Calculated properties

crystal  symmetry  case  method  remark  ΔE_sub [eV]
Nb5TaAsP5  P1  lead substitutional on arsenic (Pb_As), 1 of 4 replaced  PET-OMAD-S (machine-learned potential)  -  3.2
delafossite ScCuO2  R-3m  Rh substituting for Cu, 1 in 13  MACE-MPA-0 (machine-learned potential)  -  1.5
Ni4Ti3Si4  C2/m  zirconium substitutional on titanium (Zr_Ti) (6-fold site), 1 of 9 replaced  DFT (PBEsol)  -  -0.7
TiLa3Sb5  P63/mcm  arsenic substitutional on antimony (As_Sb) (8-fold site), 1 of 20 replaced  hybrid DFT (HSE06)  -  -0.1
Al2Au3Sr3  P21/m  copper substitutional on gold (Cu_Au) (8-fold site), 1 of 12 replaced  PET-MAD-S 1.6 (machine-learned potential)  -  1.6
Pt3Rh  P4/mmm  palladium substitutional on platinum (Pd_Pt) (site 1 of 2), biaxial ε∥ = +2.4% on (001), doping level 1/24  DFT (r2SCAN)  -  0.0
Ta3Nb3W2C4  P3m1  Zr substituting for Ta (site 2 of 3), 1 in 12  MACE-MPA-0 (machine-learned potential)  -  -0.1
ordered In0.5Ga0.5P0.5Sb0.5  P-4m2  arsenic substitutional on antimony (As_Sb) (next to 4 Ga), 1 of 8 replaced  SOGGA  -  -0.4
In5Ga3Sb8  P1  Sn substituting for Ga (site 3 of 3), 1 in 6  SCAN+rVV10  doubtful: it includes the strain energy of another functional's geometry  0.6
MgSb2P2O10  P1  Ge substituting for P (site 1 of 2), 1 in 6  DFT (r2SCAN)  -  3.4
Sr2Ir3Rh  R-3m  Eu substituting for Sr, 1 in 8  DFT (PBEsol)  -  -1.0
InCu2  Fd-3m  magnesium substitutional on indium (Mg_In), 1 of 8 replaced  DFT (PBEsol)  doubtful  -0.5
wolframite-type zinc molybdate  -  silver substitutional on zinc (Ag_Zn), 1 of 4 replaced  hybrid DFT (HSE06)  doubtful: this method may have relaxed the cell to another structure than the given one  3.8
CdCu2GeTe4  I-42m  palladium substitutional on cadmium (Pd_Cd), 1 of 4 replaced  PET-MAD-S 1.6 (machine-learned potential)  -  0.9
zirconium monosulfide  P4/nmm  lutetium substitutional on zirconium (Lu_Zr), 1 of 16 replaced  DFT (PBEsol)  -  -0.5
VCr3  P4/mmm  Mo substituting for V, 1 in 8  N12  doubtful: it includes the strain energy of another functional's geometry  0.5
V4C2Si  Cmcm  antimony substitutional on silicon (Sb_Si), 1 of 6 replaced  DFT (PBEsol)  -  2.1
Ta2Mo3C2N3  P3m1  Nb substituting for Mo (site 1 of 3), 1 in 12  hybrid DFT (HSE06)  -  -1.4
L12 Cu3Pd  -  magnesium substitutional on palladium (Mg_Pd), 1 of 8 replaced  DFT (LDA)  doubtful: it includes the strain energy of another functional's geometry  0.0
CrV3Zr2  R-3m  niobium substitutional on vanadium (Nb_V), 1 of 12 replaced  PET-OMAD-S (machine-learned potential)  -  0.1
zinc metavanadate  C2  palladium substitutional on zinc (Pd_Zn), 1 of 4 replaced  hybrid DFT (HSE06)  doubtful: it includes the strain energy of another functional's geometry  2.5
rhombohedral perovskite potassium niobium oxide  -  manganese substitutional on niobium (Mn_Nb), 1 of 7 replaced  DFT (r2SCAN)  -  6.4
fcc elemental silver  -  ruthenium on a lattice site (Ru_Ag), 1 of 27 replaced  DFT (r2SCAN)  doubtful  1.9
silver antimonate  C2/m  bismuth substitutional on antimony (Bi_Sb), 1 of 6 replaced  r²SCAN+D4  -  2.5
Ta2Si  I4/mcm  Pd substituting for Si, 1 in 8  DFT (r2SCAN)  -  1.4
Sr5Au2Ga  Fmmm  Cd substituting for Ga, 1 in 4  DFT (r2SCAN)  -  0.1
Al2Ca3Si2  C2/m  germanium substitutional on aluminum (Ge_Al), 1 of 10 replaced  DFT (PBEsol)  -  -0.4
MgLaRhGe2  I-4m2  Ba substituting for La, 1 in 5  DFT (PBEsol)  -  1.5
In3Fe2Sr  Cmcm  copper substitutional on iron (Cu_Fe), 1 of 8 replaced  WC  not the ground state; doubtful: it includes the strain energy of another functional's geometry  -0.6
r-Al2Ti  -  palladium substitutional on titanium (Pd_Ti), 1 of 8 replaced  optB88-vdW  doubtful: it includes the strain energy of another functional's geometry  0.2
TaGeTe4  -  silicon substitutional on germanium (Si_Ge) in a sheet, 1 of 6 replaced  hybrid DFT (HSE06)  doubtful: the cells may differ in a second way, such as a distortion that only some of them made, so their differences needn't come from the stated change  -0.2
Pt2CuAl  P4/mmm  Ag substituting for Al, 1 in 8  r²SCAN+rVV10  -  2.6